Calculated properties

Formula & System & Theory & Remark & Result \\
\hline
clean (0001) facet of Ru & reaction AlH3(NMe3) → AlH2(NMe3)* + H* (AlH3(NMe3) = trihydrido(trimethylamine)aluminium) at a full inhibitor layer of aniline (bound by aniline → C6H6N* + ½ H2; 1.9 per nm²), surface cell area 1.57 nm² & rev-vdW-DF2//r²SCAN+rVV10 & not checked against measurements; no path to this product was searched & reaction energy before product desorption, relative to the separated reactants -3.17 eV \\
elementary step MoO$_{2}$Cl$_{2}$* + * → MoO$_{2}$Cl* + Cl* on Mo(111) & - & r²SCAN+rVV10//rev-vdW-DF2 & this method puts whole depositions too far uphill & reaction energy with each species adsorbed separately -0.72 eV \\